First-principles data

Q: What does DD-PBE0 on HSE06 geometries give for $\mathrm{S_{O}}$–$\mathrm{F_{i}}$ in monoclinic hafnium oxide (charge 0, spin 1/2, on the O site with 3 Hf at a mean 2.08 Å, about C1 symmetry) (remark: this charge is never the stable one)?
A: The total fluorine spin population is 0.02 electrons, the total hafnium spin population is 0.04 electrons, the total oxygen spin population is 0.43 electrons and the total sulfur spin population is 0.52 electrons.

Q: What does r²SCAN give for an O vacancy holding one H (charge 0; as H on metal; the missing O was bonded to 1 In, 1 Ga and 2 Zn; nearest metals Zn at 1.9 Å, Ga at 1.9 Å, Zn at 2.4 Å, In at 2.4 Å and Ga at 2.6 Å) in amorphous In-Ga-Zn-O (In:Ga:Zn = 3:2:1) (remark: not checked against measurements; a learned potential made the glass; this form is never the stable one in HSE06)?
A: The second-moment width √M$_{2}$ of the full In, Ga and H ESR hyperfine envelope is 74.2 mT, the rms EPR linewidth ΔB$_{rms}$ (whole pattern, In, Ga and H hyperfine structure, top-contributing nucleus left out) is 6.5 mT and the participation ratio P of the spin distribution (~170-atom cell, whole cell = 1) is 0.038.

Q: What does r²SCAN give for an O atom (bonded to 1 In and 2 Ga at 1.84 to 2.10 Å) in amorphous In-Ga-Zn-O (In:Ga:Zn = 1:3:2) (defect-free, quenched sample 8) (remark: such values missed their lab check; a learned potential made the glass)?
A: The ¹⁷O quadrupolar coupling constant C_Q is 5.49 MHz and the η (EFG) is 0.41.

Task: estimate the rev-vdW-DF2//r²SCAN+rVV10 result for the etch reaction CdF2(s) + 2 HBr(g) → CdBr2(g) + 2 HF(g) of CdF$_{2}$ in its bulk form (Fm-3m) (remark: only r2SCAN+rVV10 has a lab check's verdict).
Answer: overall reaction energy per atom removed 0.51 eV

Q: What does DD-PBE0 + transition-state theory with r²SCAN prefactors give for H at an interstitial site in amorphous In-Al-Zn oxide (In:Al:Zn = 3:1:2 at. ratio) (154-atom sample no. 3) (remark: a learned potential made the glass; the activation energy is too high, to judge by measurements on In-Ga-Zn oxides)?
A: The activation energy for defect diffusion (charge +1, 100–400 °C) is 1.46 eV and the log₁₀(D₀ / cm² s⁻¹) for charge state +1, 100–400 °C is -0.7.

Task: estimate the G0W0@ωB97X-D3(BJ)//ωB97X-D3(BJ) result for gaseous InF (name: indium monofluoride) (remark: not checked against measurements).
Answer: negative of the energy of occupied level 2 relative to vacuum, counted from the highest, degenerate levels grouped 12.5 eV, negative of the energy of occupied level 3 relative to vacuum, counted from the highest, degenerate levels grouped 14.0 eV, negative of the energy of occupied level 4 relative to vacuum, counted from the highest, degenerate levels grouped 24.9 eV and negative of the energy of occupied level 5 relative to vacuum, counted from the highest, degenerate levels grouped 33.6 eV

Q: What does PBE0-D3(BJ) on r²SCAN+rVV10 geometries give for the reaction Hf-O + H2 → Hf-H + H-O of one molecule with one Hf-O bond in HfAl$_{2}$O$_{5}$ glass (at one 2.09 Å bond picked for a low transition state, with the attacked Hf bonded to 6 O, and the leaving O to 2 Al and 1 Hf at angles of 99° and 111° to the bond) (remark: a learned potential made the glass)?
A: The theoretical Γ-point band gap of the cell before the molecule is introduced is 6.58 eV and the theoretical E$_{g}$(Γ) of the cell in the reactant complex is 6.55 eV.

Q: What does transition-state theory with Eckart tunneling on r²SCAN-D4//ωB97X-D3(BJ) give for the gas-phase protolysis Rh(CH2CHCHCH2)Cp + CH3SH → Rh(CH2CHCHCH2)(CH3S) + CpH (remark: the same calculation in ωB97M-V missed its lab check on rates; part of the path wasn't followed, so the barrier may be higher)?
A: The log10 of the bimolecular rate constant in cm³/(molecule·s) at 100 °C (high-pressure limit) is -25.3, the log10 of the bimolecular rate constant in cm³/(molecule·s) at 200 °C (high-pressure limit) is -22.2, the log10 of the bimolecular rate constant in cm³/(molecule·s) at 300 °C (high-pressure limit) is -20.7 and the log10 of the bimolecular rate constant in cm³/(molecule·s) at 400 °C (high-pressure limit) is -19.7.

Task: estimate the transition-state theory with Eckart tunneling on PW6B95-D3(BJ)//ωB97X-D3(BJ) result for the gas-phase reaction Ru(acac)2(CO) + C6H5OH → RuH(OC6H5)(acac)2(CO) (second reactant: a molecular model of a phenolic hydroxyl; surface modeled: an oxidised carbon mask, or a resist; acac: acetylacetonate) (remark: not checked against measurements; in ωB97M-V at 300 °C it's limited by the product's own Gibbs energy, so only an upper bound; a species has a lower, rearranged form; needs a change of spin, so may be far slower; a path in another spin may be far faster; the path may end in a higher isomer of the product; a species is a high-lying triplet, not what would really form).
Answer: log10 of the HPL rate coefficient (cm³ molecule⁻¹ s⁻¹) on the singlet PES at 100 °C -40.7, log10 of the HPL rate coefficient (cm³ molecule⁻¹ s⁻¹) on the singlet PES at 200 °C -35.0, log10 of the HPL rate coefficient (cm³ molecule⁻¹ s⁻¹) on the singlet PES at 300 °C -31.3 and log10 of the HPL rate coefficient (cm³ molecule⁻¹ s⁻¹) on the singlet PES at 400 °C -28.7

Task: estimate the HSE06-D3(BJ)//r²SCAN+rVV10 result for the reaction O-H* + Ti(NMe2)4 → O-Ti(NMe2)3* + HNMe2 (first ligand exchange) on hydroxylated bixbyite In2O3(111), with 3.4 bridging OH per nm² (1.78 nm² cell) (remark: not checked against measurements; other bonds change too).
Answer: net reaction energy including product desorption, from separated reactants to separated products -2.06 eV, ΔE$_{rxn}$ from the separated reactants to the adsorbed products, prior to desorption -2.61 eV and energy required to desorb the gaseous product 0.55 eV

Task: estimate the rev-vdW-DF2 result for the reaction Mo(C6H6)2* + O* → Mo(cyclo[CCHCHCHCHCH])(C6H6)* + OH* on Mo(321) (remark: this method missed its lab check; an adsorbate's ring lies on the surface, and has nearly left its metal; the barrier may be far too high, as the path may not begin at the reactant's lowest pose).
Answer: E$_{act}$ vs. separately adsorbed reactants 1.48 eV

Task: estimate the HISS result for F_O in amorphous In-Ga oxide (In:Ga = 1:2) (mean over sites) (remark: a learned potential made the glass; not checked against measurements; a lower hop is often missed; one hop doesn't show how mobile it is; the sites that gave a value needn't be typical).
Answer: minimum F jump barrier, charge state +1 1.79 eV

Q: What does r²SCAN give for $\mathrm{Ti_{Si}}$ in zirconium disilicide (Cmcm) (the lowest of the inequivalent sites, rich limits set by the pure elements or spontaneous vacancies, ignoring other compounds) (remark: not checked against measurements)?
A: The solution energy of Ti under Zr-rich conditions, relative to bulk Ti is -0.27 eV and the solution energy of Ti under Si-rich conditions, relative to bulk Ti is 0.52 eV.

Q: What does HSE06 on r²SCAN geometries give for an extra Ca atom in phosphosilicate glass with one P to eight Si (charge +2, Fermi level at mid-gap, mean over cells' lowest sites) (remark: not checked against measurements; the glass is a bond-switching model)?
A: The solution energy relative to an isolated Ca atom is -4.57 eV.

Task: estimate the r²SCAN result for interstitial H at the core of the 30° Shockley partial dislocation with Zn core atoms in zinc telluride (F-43m) (Burgers vector 1/6⟨112⟩, line along ⟨110⟩, glide plane (111), core structure: glide set, unreconstructed, one defect per 17.3 Å of line).
Answer: d$_{NN}$(H) at the dislocation core, q = -1 1.64 Å, Löwdin charge on H at the dislocation core in charge state -1 -0.63 e, distance of the lowest-energy site from the dislocation core centre, charge state -1 0.2 Å and excess Voronoi volume of its most stable site in the clean dislocation core, for charge state -1 5.3 %

Task: estimate the r²SCAN result for an O atom (bonded to 3 Ga at 1.88 Å) in amorphous Ga-Zn mixed oxide with a molar Ga-to-Zn ratio of 2:1 (defect-free, quenched sample 3) (remark: such values missed their lab check; a learned potential made the glass).
Answer: ¹⁷O quadrupolar coupling constant C_Q 5.81 MHz and η (EFG) 0.30

Task: estimate the RPBE//rev-vdW-DF2 result for HCl adsorbed on Si-terminated NiSi2(111) precovered with 8.7 Cl per nm² (1.15 nm² cell) (remark: the same calculation in rev-vdW-DF2 missed its lab check on clean surfaces; the surface itself rearranges).
Answer: adsorption energy E$_{ads}$ (negative = bound) 0.05 eV and change in adsorbate binding energy from the clean surface (positive = weakened, negative = strengthened) 0.03 eV

Q: What does PW6B95-D3(BJ)//ωB97X-D3(BJ) give for the gas-phase protolysis Cu(dmap)2 + (CH3)2NNH2 → Cu(CH3N(CH3)NH)(dmap) + Hdmap (Hdmap: 1-dimethylamino-2-propanol, dmap: 1-dimethylamino-2-propoxide) (remark: the same calculation in ωB97M-V missed its lab check on transition metals' reaction enthalpies)?
A: The molar reaction enthalpy Δ$_{r}$H at T = 298 K is 81.8 kJ/mol.

Q: What does r²SCAN on r²SCAN+rVV10 geometries give for the reaction P-O + HCl → P-Cl + H-O of one molecule with one P-O bond in borophosphosilicate glass with a 3:2:14 molar ratio of boron to phosphorus to silicon (model composition Si$_{28}$B$_{6}$P$_{4}$O$_{75}$) (at one 1.57 Å bond picked as typical, with the attacked P bonded to 4 O, and the leaving O to 1 P and 1 Si at an angle of 123° to the bond) (remark: not checked against measurements; the glass is a bond-switching model)?
A: The E(pre-reaction complex) − E(empty glass) − E(free molecule) is -0.24 eV.

Task: estimate the r²SCAN result for $\mathrm{Ni_{Ti}}$ in anatase titanium dioxide (I4$_{1}$/amd) (net spin 1 μB at charge +1 and 0 μB at charge 0) (remark: the same atoms are lower as another defect; such values missed their lab check).
Answer: effective vibrational energy ħΩ of the charge +1 state along the +1/0 configuration coordinate 32 meV, relaxation energy in charge state 0, from the equilibrium geometry of charge state +1 1.12 eV, dimensionless Huang–Rhys coupling constant S for the defect relaxing in charge state 0 from its charge +1 geometry 22, effective vibrational energy ħΩ of the charge 0 state along the +1/0 configuration coordinate 45 meV and spectral width of the emission at T = 0 K (e⁻ capture, initial q = +1) 0.55 eV

Q: What does RPBE//r²SCAN+rVV10 give for the removal of one surface atom as CuCl(g) on pristine Cu$_{2}$O(111) after adsorption of 7.3 HCl/nm² (1.24 nm² cell) (remark: not checked against measurements; a rebuilt layer, which a real surface needn't reach; an upper bound)?
A: The energy cost of removal at the easiest site found, with any ligands abstracted from the surface is 1.99 eV.

Q: What does HISS give for an Al vacancy near the interface of SiO2 on the polar faces of Al0.25Ga0.75N (5.9 Å into the Al0.25Ga0.75N from interface 1, the metal face, (0001), of Al0.25Ga0.75N against SiO2, at a site bonded to 4 N) (remark: one site in one model; not converged with the cell's size; an unsure charge correction; a broken-symmetry spin state; the same calculation in HSE06 missed its lab check)?
A: The effective correlation energy U_eff at charge state -1 is 0.61 eV.

Task: estimate the r²SCAN-D4//ωB97X-D3(BJ) result for the gas-phase dissociative electron attachment e⁻ + RhCp(CO)(NCMe) → RhCp(NCMe)⁻ + CO (NCMe: acetonitrile) (remark: not checked against measurements).
Answer: 0 K thermochemical threshold energy 0.81 eV

Q: What does G0W0@ωB97X-D3(BJ)//ωB97X-D3(BJ) give for gaseous Mg(NMe2)2 (name: bis(dimethylamido)magnesium) (remark: not checked against measurements)?
A: The negative of the energy of occupied level 2 relative to vacuum, counted from the highest, degenerate levels grouped is 10.6 eV, the negative of the energy of occupied level 3 relative to vacuum, counted from the highest, degenerate levels grouped is 11.2 eV, the negative of the energy of occupied level 4 relative to vacuum, counted from the highest, degenerate levels grouped is 12.6 eV, the negative of the energy of occupied level 5 relative to vacuum, counted from the highest, degenerate levels grouped is 13.4 eV, the negative of the energy of occupied level 6 relative to vacuum, counted from the highest, degenerate levels grouped is 14.6 eV and the negative of the energy of occupied level 7 relative to vacuum, counted from the highest, degenerate levels grouped is 15.0 eV.

Task: estimate the DD-PBE0 on HSE06 geometries result for $\mathrm{Ag_{Zn}}$–$\mathrm{N_{O}}$ in wurtzite zinc oxide (P6$_{3}$mc) (charge +1, spin 1/2, about Cs symmetry, nucleus: O with 4 Zn at 1.95 to 1.99 Å, 4.78 Å from the atom with the most spin, mean of 2 alike) (remark: this charge is never the stable one; the ground state is unsure).
Answer: isotropic ¹⁷O hyperfine constant A$_{iso}$ 7.24 MHz, uniaxial hyperfine constant b of the oxygen-17 nucleus (A∥ = a + 2b) 2.41 MHz, ¹⁷O C$_{Q}$ -0.90 MHz and ∫(ρ↑ − ρ↓) dV over the atom's Voronoi cell -0.015 electrons

Q: What does r²SCAN+rVV10 give for a shorted FeCAP made of (001)-oriented Pca21 Hf$_{0.5}$Zr$_{0.5}$O$_{2}$ and (100)-oriented, oxygen-terminated IrO$_{2}$ electrodes (8 cation planes thick, ordered alloy, rutile IrO2 strained to fit the film, abrupt single-domain model, polarization counted from cubic fluorite, with 1/2 O added and 1/2 H added for each outermost cation at its top interface, polarized away from the top interface, at the interface that the polarization points toward) (remark: not checked against measurements; the film reconstructed here)?
A: The distance between the film's outermost cation plane and the first electrode plane is 1.56 Å, the buckling of the first electrode layer is 0.51 Å, the total Bader charge in the interface-side half of the electrode slab is -2.08 e/nm², the mean O Bader charge (outermost O sites of the film) is -1.14 e and the greatest out-of-plane protrusion of the film's O atoms past its interfacial cation layer is 1.26 Å.

Q: What does r²SCAN ΔSCF on r²SCAN+rVV10 geometries give for a surface W atom (bonded to 10 W, and to Ti of the adsorbate; level with the adsorbate-free surface's top heavy atom; one of 2 alike) beside the adsorbed product of the step TiCl2* → TiCl* + Cl* (earlier: TiCl4 dissociates at its bond to Cl, then the fragment gives Cl to the face) on clean W(110) (coverage 0.88 per nm²) (remark: its lab check passed, but had no case like this; the product may have lower forms)?
A: The W 4f7/2 BE (vs. E$_{F}$, one-point calibration to experiment) is 30.89 eV, the ΔBE(W 4f7/2) vs. the substrate peak is -0.50 eV, the W 4f7/2 initial-state shift vs. the substrate line is -0.45 eV and the final-state contribution to the W 4f7/2 core-level shift relative to the substrate peak is -0.05 eV.

Q: What does r²SCAN ΔSCF on r²SCAN+rVV10 geometries give for a Ti atom (bonded to 4 I, and to O of the surface) of intact adsorbed TiI4 on Si(100)-2×1 surface saturated with H–Si–Si–OH dimers, all oriented the same way within a row (coverage 0.85 per nm²) (remark: its lab check passed, but had no case like this; the surface is metastable, as it has a lower form; its calibration, in a metal, may not carry over; less sure, as electrons probably drifted into a level that the hole pulls down; less sure for a transition metal in a compound)?
A: The binding energy E$_{b}$ of the titanium 2p3/2 level with respect to the vacuum level of the surface without adsorbates (calibrated to one measured line) is 460.91 eV.

Task: estimate the r²SCAN result for nitrogen interstitial close to the amorphous SiO$_{2}$/amorphous InGaZnO$_{4}$ interface (1.8 Å into the amorphous InGaZnO4 from interface 2, bonded to 1 Ga + 2 O at charge +3, bonded to 1 In + 1 O + 1 Si + 1 Zn at charge -1) (remark: one site in one model; one charge is only metastable; the glass itself may hold the carrier; includes a wider rearrangement of the stack; its depth differs with its charge; the same calculation in HSE06 missed its lab check).
Answer: E(0/-1) − E$_{V}$, with E$_{V}$ of amorphous InGaZnO$_{4}$ 2.26 eV

Q: What does harmonic transition-state theory on RPBE//rev-vdW-DF2 give for the surface reaction H$_{2}$O* + I* → HI* + OH* on an Al/Cu-terminated η2-CuAl(001) slab in the b < c < a axis setting?
A: The log10 k$_{b}$ (s⁻¹ per site, unit coverages) at 300 °C is 13.1.

Task: estimate the HSE result for hydrogen interstitial close to the amorphous La$_{2}$O$_{3}$/amorphous HfO$_{2}$ interface (6.3 Å into the amorphous La2O3 from interface 2, bonded to 1 O at charge +1, bonded to 4 La at charge -1, Fermi level at the VBM of amorphous La2O3, against H2 molecules) (remark: one site in one model; its depth differs with its charge; not checked against measurements).
Answer: formation energy (q = -1) 3.03 eV

Q: What does DD-PBE0 on HSE06 geometries give for $\mathrm{Fe_{In}}$ in ZB indium phosphide (charge -1, spin 2, about D2d symmetry, nucleus: P with 4 In at 2.56 to 2.57 Å, 6.42 Å from the atom with the most spin, mean of 4 alike) (remark: the isotropic part lacks core polarization)?
A: The isotropic ³¹P hyperfine coupling constant is 5.51 MHz and the axial hyperfine parameter b of phosphorus-31 (with A∥ = a + 2b) is 0.89 MHz.